Simulation summary

nickel monosilicide (NiSi) (space group Pnma), oxygen in an interstitial position, alternative low-energy configuration, O coordinated to 2 Si and 1 Ni, 1.32 Å from the closest Si site of the defect-free lattice by r2SCAN meta-GGA (remark: rough, from a coarse k-mesh) -> relaxation volume 11.9 Å³
Pt(111)/amorphous Al2O3/Pt(111) stack, O atom (bonded to 3 Al at 1.84 to 2.27 Å and 1 Pt at 2.12 Å; 2.5 Å into the amorphous Al2O3 from the electrode's outer plane) in a stack by LAK ΔSCF on r2SCAN geometries (remark: atoms' shifts narrowly missed their lab check; one small model of the interface; the oxide's binding energies are probably too high) -> core-level O 1s binding energy (from the Fermi level, calibrated to one measured line) 529.48 eV
MoSi2 (space group I4/mmm), P trapped at a vacancy of Mo, P next to 7 Si and 1 Mo, including the vacancy's formation, P taken from P2 gas, removed Mo referred to the pure element by RPBE on rescaled r2SCAN geometries (remark: not checked against measurements; vacancy energies converge slowly with the cell's size in this crystal) -> solution energy (without zero-point energy) 4.57 eV, solution energy (with zero-point energy from r2SCAN) 4.61 eV
gas-phase conversion of AlH(CH3)(NH2) to AlH(NH2)2 via protonolysis by NH3 with release of CH4 by transition-state theory with Eckart tunneling on ωB97M-V//ωB97X-D3(BJ) (remark: this method missed its lab check on rates) -> log10 of the reaction probability per collision (100 °C, high-pressure limit) -9.3, log10 of the reaction probability per collision (200 °C, high-pressure limit) -8.3, log10 of the reaction probability per collision (300 °C, high-pressure limit) -7.6, log10 of the reaction probability per collision (400 °C, high-pressure limit) -7.0
a-InGaO (In:Ga = 1:5), Ga atom (bonded to 4 O; 3.91 Å from the defect) at interstitial H (charge -1; as H on metal; nearest metals Ga at 1.5 Å, Ga at 2.6 Å, Ga at 2.7 Å, In at 2.8 Å and Ga at 3.1 Å) by HSE06 on r2SCAN geometries (remark: such values missed their lab check; a learned potential made the glass; usually not the lowest form at this charge; includes a lasting rearrangement of the glass) -> quadrupole coupling C_Q of ⁷¹Ga 32.5 MHz
hydroxylated α-Al2O3(0001), with 15.3 bridging OH per nm², band of the antisymmetric deformation of SiH3 bonded to O (mixed with the O-Si stretch of SiH3 bonded to O; 2 modes per cell) at the reacting site after the step O-H* + SiH3(NSi2H6) → O-SiH3* + disilazane, 1.4 nm² cell by DFT (PBEsol) (remark: such values missed their lab check in r2SCAN+rVV10; the product may have lower forms) -> harmonic wavenumber (intensity-weighted mean) 902 cm-1
Ru(0001) with no preadsorbed species, band of the rock of CH3 bonded to three Ru (the lower in wavenumber of 2 such; one mode per cell) at the reacting site after the step OMe* → O* + CH3* (earlier: OMe is adsorbed alone), 1.0 nm² surface cell by rev-vdW-DF2 (remark: such values missed their lab check in r2SCAN+rVV10; the product may have lower forms) -> harmonic wavenumber 437 cm-1
complex of an O vacancy and 2 substitutional La (replacing 2 neighboring Hf) close to the amorphous HfO2/amorphous SiO2 interface, 2.7 Å into the a-HfO2 from interface 1 by HSE06 hybrid DFT (remark: one site in one model; shallow levels aren't counted; includes a wider rearrangement of the stack) -> stable charge with the Fermi level at the VBM of amorphous HfO2 2 e, stable charge with the Fermi level at the CBM of amorphous HfO2 -2 e